Calculated properties

Within PET-OMat-S (machine-learned potential), neutral Te<sub>Mo</sub> (site 3 of 4) in ordered MoS<sub>0.25</sub>Se<sub>0.25</sub>Te<sub>1.5</sub> [#8] (24-atom cell, from the pure elements) (remark: doubtful: it includes the strain energy of another functional's geometry) is found to have an E<sub>form</sub> of 3.5 eV.

Within optB86b-vdW, neutral V<sub>Ir</sub> (site 2 of 2) in Ir<sub>3</sub>Pt [#139] (32-atom cell, Pt-rich) (remark: doubtful: it includes the strain energy of another functional's geometry) is found to have an E<sub>form</sub> of 1.3 eV.

Within DFT-HSE06, neutral H<sub>i</sub> in HfGe<sub>3</sub>O<sub>8</sub> [#12] (36-atom cell, from the pure elements) (remark: doubtful: it includes the strain energy of another functional's geometry) is found to have an E<sub>form</sub> of 1.9 eV.

Within DFT-HSE06, neutral V<sub>O</sub> in Mg<sub>2</sub>FeO<sub>4</sub> [#141] (28-atom cell, from the pure elements) (remark: doubtful: it includes the strain energy of another functional's geometry) is found to have an E<sub>form</sub> of -0.7 eV.

Neutral V<sub>Sc</sub> (8-fold site) in Sc<sub>3</sub>Si<sub>5</sub> [#1] (32-atom cell, Si-rich) was studied in DFT-r2SCAN, where its E<sub>form</sub> equals 2.0 eV.

A neutral Hg-on-S antisite in HgAl2S4 [I-4] (35-atom cell, from the pure elements) was studied in DFT-PBEsol, where its E<sub>form</sub> equals 3.7 eV.

Within DFT-HSE06, neutral Ta<sub>Ti</sub> (next to 8 Al and 4 Ti) in Ti<sub>4</sub>TaAl<sub>5</sub> [#10] (30-atom cell, from the pure elements) (remark: doubtful: it includes the strain energy of another functional's geometry) is found to have an E<sub>form</sub> of 0.2 eV.

A neutral Rb vacancy in RbK2Bi [Fm-3m] (32-atom cell, from the pure elements) was studied in DFT (LDA) (remark: doubtful: it includes the strain energy of another functional's geometry), where its E<sub>form</sub> equals 0.8 eV.

Neutral Mo<sub>W</sub> in ordered W<sub>0.5</sub>Mo<sub>1.5</sub>N [#115] (24-atom cell, from the pure elements) was studied in mBEEF (remark: doubtful: it includes the strain energy of another functional's geometry), where its E<sub>form</sub> equals -0.5 eV.

Neutral C<sub>i</sub> in La<sub>3</sub>SnO<sub>2</sub> [#139] (30-atom cell, from the pure elements) was studied in DFT-r2SCAN, where its E<sub>form</sub> equals 1.4 eV.

Within r²SCAN+rVV10, neutral Li<sub>i</sub> in Sc<sub>2</sub>Br<sub>2</sub>Cl [#12] (30-atom cell, from the pure elements) is found to have an E<sub>form</sub> of -0.4 eV.

Within r²SCAN+rVV10, neutral O<sub>i</sub> in Ti<sub>9</sub>VSi<sub>6</sub> [#149] (32-atom cell, from the pure elements) is found to have an E<sub>form</sub> of -5.9 eV.

A neutral Fe vacancy (site 2 of 6) in MnFe14Co [Cmmm] (32-atom cell, from the pure elements) was studied in MACE-MPA-0 (machine-learned potential), where its E<sub>form</sub> equals 2.2 eV.

Within DFT-HSE06, a neutral Ga vacancy (next to 3 As and 1 P) in Ga3Al4P6As [R3m] (56-atom cell, from the pure elements) (remark: doubtful: it includes the strain energy of another functional's geometry) is found to have an E<sub>form</sub> of 4.2 eV.

Neutral V<sub>Cr</sub> in MnCr<sub>2</sub>WO<sub>8</sub> [#65] (24-atom cell, from the pure elements) was studied in DFT-HSE06 (remark: not the ground state; doubtful: it includes the strain energy of another functional's geometry), where its E<sub>form</sub> equals 8.6 eV.

Neutral Ru<sub>W</sub> in Ta<sub>2</sub>WRu [#225] (32-atom cell, from the pure elements) was studied in DFT-r2SCAN, where its E<sub>form</sub> equals -0.4 eV.

Neutral Al<sub>Ga</sub> (site 1 of 2) in ZnGa<sub>3</sub>Al<sub>12</sub> [#123] (32-atom cell, from the pure elements) was studied in SevenNet-0 (machine-learned potential), where its E<sub>form</sub> equals -0.1 eV.

Neutral V<sub>Pd</sub> (site 2 of 5) in Mg<sub>3</sub>Pd<sub>12</sub>Ag [#123] (32-atom cell, from the pure elements) was studied in SevenNet-l3i5 (machine-learned potential), where its E<sub>form</sub> equals 1.2 eV.

Within DFT-r2SCAN, neutral V<sub>Te</sub> (site 4 of 4) in In<sub>5</sub>GaTe<sub>4</sub>Se<sub>2</sub> [#156] (36-atom cell, from the pure elements) is found to have an E<sub>form</sub> of 1.3 eV.

Neutral V<sub>Hg</sub> (site 2 of 3) in ordered Hg<sub>0.5</sub>Zn<sub>0.5</sub>Te [#1] (24-atom cell, from the pure elements) was studied in PBEsol+D3(BJ) (remark: doubtful: it includes the strain energy of another functional's geometry), where its E<sub>form</sub> equals 1.9 eV.

Within OFR2, neutral V<sub>As</sub> (next to 2 B and 2 Ga) in Ga<sub>3</sub>BN<sub>2</sub>As<sub>2</sub> [#8] (32-atom cell, from the pure elements) (remark: doubtful: it includes the strain energy of another functional's geometry) is found to have an E<sub>form</sub> of 2.4 eV.

A neutral Ga-on-Mg antisite defect in MgGaSnN₃ [Cc, #9] (36-atom supercell, elemental reference states) was studied in optB88-vdW (remark: doubtful: it includes the strain energy of another functional's geometry), where its E<sub>form</sub> equals 2.0 eV.

Neutral Zr<sub>Ge</sub> in ordered ZrCuGe<sub>0.5</sub>Si<sub>0.5</sub>Sb [#115] (32-atom cell, from the pure elements) was studied in PET-OMat-S (machine-learned potential), where its E<sub>form</sub> equals 1.6 eV.

Within DFT-PBEsol, a neutral Mo-site vacancy in Nb₄MoCN₄ [P3m1, #156] (40-atom supercell, elemental reference states) is found to have an E<sub>form</sub> of 5.2 eV.

A neutral Sc vacancy in ScCo2 [Fd-3m] (24-atom cell, Sc-rich) was studied in DFT-r2SCAN, where its E<sub>form</sub> equals 2.3 eV.

Neutral B<sub>i</sub> in Hf<sub>5</sub>In<sub>3</sub> [#65] (32-atom cell, Hf-rich) was studied in N12 (remark: doubtful: it includes the strain energy of another functional's geometry), where its E<sub>form</sub> equals -1.1 eV.

Within PET-MAD-S 1.6 (machine-learned potential), a neutral N interstitial in LaPd6Cu6 [C2/m] (26-atom cell, from the pure elements) is found to have an E<sub>form</sub> of 1.2 eV.

Within DFT-PBEsol, neutral V<sub>Zn</sub> in Ca<sub>2</sub>Cu<sub>3</sub>Zn [#69] (36-atom cell, from the pure elements) is found to have an E<sub>form</sub> of 0.8 eV.

A neutral Cl vacancy (site 2 of 3) in RbCuCl3 [C2/c] (40-atom cell, from the pure elements) was studied in DFT-PBEsol (remark: doubtful), where its E<sub>form</sub> equals 0.8 eV.

Neutral He<sub>i</sub> in CrMnSb<sub>2</sub>O<sub>8</sub> [#65] (24-atom cell, from the pure elements) was studied in DFT-r2SCAN (remark: not the ground state), where its E<sub>form</sub> equals 1.7 eV.

Within SevenNet-l3i5 (machine-learned potential), neutral V<sub>Rh</sub> in FeRh<sub>4</sub>ZnIn<sub>2</sub> [#123] (32-atom cell, from the pure elements) is found to have an E<sub>form</sub> of 1.0 eV.

Within DFT-r2SCAN, neutral Mg<sub>i</sub> in MgSc<sub>2</sub>In [#47] (32-atom cell, from the pure elements) is found to have an E<sub>form</sub> of 2.9 eV.